First-principles data

r2SCAN+rVV10 predicts that LaIr2CdBi2 (P-4m2) has an elastic shear modulus of 24 GPa and a tensile modulus of 66 GPa. r²SCAN gives the CaCo$_{2}$Zn$_{2}$(101) surface (I4/mmm) a specific surface energy of 1.0 J m-2. PBEsol predicts that Mo$_{3}$O$_{7}$F$_{2}$ (Amm2) has a formation energy of -2.2 eV per atom. r²SCAN gives RbAlSn$_{2}$Ge$_{3}$ (P4$_{2}$/mmc) an average volume per atom of 30 Å³/atom.